* ordered ZnS0.4Se0.2Te0.4 [#119], (100) facet, 6.1-Å-thick slab: HISS calculated smallest direct gap 2.500 eV
* LuTlPo2 [R-3m], (11-20) surface, 8.8 Å film: HSE06 calculated smallest direct gap 1.702 eV
* In2AlAs3 (indium aluminum arsenide) [#5]: HSE12 calculated smallest direct gap 1.369 eV
* ordered Sc0.2In0.6Ga0.2N [#160]: HISS calculated smallest direct gap 2.089 eV, m_h* (harmonic average over directions) 0.649 mₑ
* ordered In0.5Al0.5P0.5As0.5 [#25], (100) facet, 10.2-Å-thick slab: r²SCAN calculated smallest direct gap 1.623 eV
* MgHg2Zn2Te5 [R3m], (11-20) surface, 4.5 Å film: MS0 calculated smallest direct gap 2.067 eV
* ordered ZrS1.5Se0.5 [#31], 2D sheet, layer count 4: HSE06+D3 calculated smallest direct gap 1.492 eV
* CsRhSe2 (cesium rhodium selenide) [#164], (11-20) facet, 7.7-Å-thick slab: HSE06 calculated smallest direct gap 1.343 eV
* Ba-Mg-Bi compound Ba2MgBi2 [#36], (100) facet, 7.5-Å-thick slab: r²SCAN calculated smallest direct gap 0.359 eV
* ZnCN2 [#122]: HSE06 calculated smallest direct gap 5.250 eV
* NaBGeO4 [#82], (100) facet, 7.2-Å-thick slab: HSE06 calculated smallest direct gap 4.527 eV
* CdC4N2H4Cl2 [#12], (100) facet, 5.8-Å-thick slab: MS-B86bl calculated smallest direct gap 2.673 eV
* PtGaS (platinum gallium sulfide) [#4], (100) facet, 11.0-Å-thick slab: HSE06 calculated smallest direct gap 0.805 eV
* ordered LaP0.5As0.5 [#166], (11-20) facet, 4.3-Å-thick slab: vdW-DF-C09 calculated smallest direct gap 1.055 eV
* PbGe2F6 [#12], (010) facet, 6.9-Å-thick slab: PBEsol (remark: doubtful: the cells may differ in a second way, such as a distortion that only some of them made, so their differences needn't come from the stated change) calculated smallest direct gap 4.503 eV
* GaAl2B2N5 [#44], (010) facet, 21.4-Å-thick slab: sX-LDA calculated smallest direct gap 2.822 eV
* RbIO2F2 [#29]: r²SCAN calculated smallest direct gap 4.767 eV
* CsZnInP2 (cesium zinc indium phosphide) [#12], (100) facet, 13.3-Å-thick slab: HSE06 calculated smallest direct gap 1.433 eV
* ordered Ga0.5Al0.5Sb [#31]: HSEsol+SOC calculated smallest direct gap 0.793 eV
* Sn2O3 [R-3]: sX-LDA calculated smallest direct gap 3.121 eV
* BiSbTe3 [R3m], sheet, 2 layers: r2SCAN+D3(BJ) calculated smallest direct gap 0.728 eV
* GaO (gallium oxide) [#71], (100) facet, 9.8-Å-thick slab: PBEsol calculated smallest direct gap 0.796 eV
* Ga2GeTe [#122], (110) facet, 12.6-Å-thick slab: r2SCAN+rVV10 calculated smallest direct gap 0.971 eV
* ordered K0.5Na0.5GeAs [#156], (11-20) facet, 7.6-Å-thick slab: HSE06 calculated smallest direct gap 1.194 eV
* IrBiO4, (001) film, about 7 Å thick (on the ordered crystal's own axes), with As for the outermost Bi: HSE06 calculated smallest direct gap 0.357 eV
* ordered In0.5Ga0.5S0.5Se0.5 [#31], (110) facet, 11.8-Å-thick slab: HSEsol (remark: doubtful: the cells may differ in a second way, such as a distortion that only some of them made, so their differences needn't come from the stated change) calculated smallest direct gap 2.440 eV
* ordered Rb0.5K2.5As [#156], (11-20) facet, 8.7-Å-thick slab: HSEsol calculated smallest direct gap 0.207 eV
* Na-Ba-Hg-Bi compound NaBaHgBi [#216], (110) facet, 11.3-Å-thick slab: r²SCAN calculated smallest direct gap 1.077 eV
* Cs2ThI6 (cesium thorium iodide) [#225]: HSE06 calculated smallest direct gap 4.036 eV
* Ba2OHI, film, in (100) orientation,, ≈12-Å-thick layer with the outermost Ba substituted by Sr, indices in the ordered crystal's lattice basis: r²SCAN calculated smallest direct gap 3.826 eV
* ordered GeS0.5Te0.5 [#160], (11-20) facet, 8.0-Å-thick slab: HSE06 calculated smallest direct gap 1.265 eV
* La2OS2 [#36], (010) facet, 22.9-Å-thick slab: MVS calculated smallest direct gap 2.616 eV